Simulation summary

formula, symmetry, system, functional, remark, result, experiment
SnCd₄As₂Se₃, "I4̄m2, #119", temperature: 300, Boltzmann equation in r2SCAN, -, "r2SCAN BTE lattice thermal conductivity at 300 K, averaged over x, y and z 5.34 W/m·K; smallest principal value of the lattice thermal conductivity tensor at 300 K from the Boltzmann transport equation with r²SCAN 4.27 W/m·K; κph anisotropy ratio (max/min, 300 K, r2SCAN-BTE) 1.38; mean phonon Γ/ω (r2SCAN, 300 K) 2.3 %; coherence fraction κC/(κP + κC) at 300 K from r2SCAN BTE calculations 2.18 %", -
HgCd2ZnSb4, P21, temperature: 300, Boltzmann equation in r2SCAN, -, "r2SCAN BTE lattice thermal conductivity at 300 K, averaged over x, y and z 0.48 W/m·K; smallest principal value of the lattice thermal conductivity tensor at 300 K from the Boltzmann transport equation with r²SCAN 0.43 W/m·K; κph anisotropy ratio (max/min, 300 K, r2SCAN-BTE) 1.26; mean ratio of phonon line width to phonon frequency at 300 K (DFT-BTE, r2SCAN) 5.66 %; coherence fraction κC/(κP + κC) at 300 K from r2SCAN BTE calculations 26.48 %", -
GaHg₂MgCuTe₅, "C222₁, #20", temperature: 300, Boltzmann equation in r2SCAN+rVV10, -, "r2SCAN BTE lattice thermal conductivity at 300 K, averaged over x, y and z 0.62 W/m·K; smallest principal value of the lattice thermal conductivity tensor at 300 K from the Boltzmann transport equation with r²SCAN 0.35 W/m·K; κph anisotropy ratio (max/min, 300 K, r2SCAN-BTE) 2.19; mode-averaged phonon linewidth normalized by frequency at 300 K in r2SCAN with van der Waals corrections 4.5 %; coherence fraction κC/(κP + κC) at 300 K from r2SCAN BTE calculations 18.75 %", -
TiO₂, "C2/m, #12", temperature: 300, Boltzmann equation in r2SCAN, -, "r2SCAN BTE lattice thermal conductivity at 300 K, averaged over x, y and z 5.61 W/m·K; lattice thermal conductivity along the least conductive direction at 300 K (r2SCAN) 3.63 W/m·K; lattice thermal conductivity anisotropy κ_max/κ_min at 300 K (r2SCAN) 2.4; mean phonon Γ/ω (r2SCAN, 300 K) 2.7 %; coherence fraction κC/(κP + κC) at 300 K from r2SCAN BTE calculations 13.53 %", "TiO2 (phase not stated): thermal conductivity 8.4 W/(m K) (ceramic, 300 K, 2% porosity)"
Gd₂O₂Te, "I4/mmm, #139", temperature: 300, Boltzmann equation in r2SCAN, without scattering by spins, "r2SCAN BTE lattice thermal conductivity at 300 K, averaged over x, y and z 4.98 W/m·K; lattice thermal conductivity along the least conductive direction at 300 K (r2SCAN) 1.92 W/m·K; lattice thermal conductivity anisotropy κ_max/κ_min at 300 K (r2SCAN) 3.4", -
GaAuZn₂Te₄, "I4̄2m, #121", temperature: 300, Boltzmann equation in r2SCAN, -, "r2SCAN BTE lattice thermal conductivity at 300 K, averaged over x, y and z 1.51 W/m·K; smallest principal value of the lattice thermal conductivity tensor at 300 K from the Boltzmann transport equation with r²SCAN 1.31 W/m·K; κph anisotropy ratio (max/min, 300 K, r2SCAN-BTE) 1.22; mean ratio of phonon line width to phonon frequency at 300 K (DFT-BTE, r2SCAN) 3.53 %; coherence fraction κC/(κP + κC) at 300 K from r2SCAN BTE calculations 6.24 %", -
La2Si7C5N4F2, Cmc21, temperature: 300, Boltzmann equation in r2SCAN, -, "r2SCAN BTE lattice thermal conductivity at 300 K, averaged over x, y and z 10.21 W/m·K; mean phonon Γ/ω (r2SCAN, 300 K) 0.8 %; coherence fraction κC/(κP + κC) at 300 K from r2SCAN BTE calculations 5.83 %", -
Pb₂In₆Ni₈TiZr₅Hf₂Li₆, "Cm, #8", temperature: 300, Boltzmann equation in r2SCAN, -, "r2SCAN BTE lattice thermal conductivity at 300 K, averaged over x, y and z 4.18 W/m·K; smallest principal value of the lattice thermal conductivity tensor at 300 K from the Boltzmann transport equation with r²SCAN 3.54 W/m·K; κph anisotropy ratio (max/min, 300 K, r2SCAN-BTE) 1.43; mean ratio of phonon line width to phonon frequency at 300 K (DFT-BTE, r2SCAN) 0.60 %; coherence fraction κC/(κP + κC) at 300 K from r2SCAN BTE calculations 5.32 %", -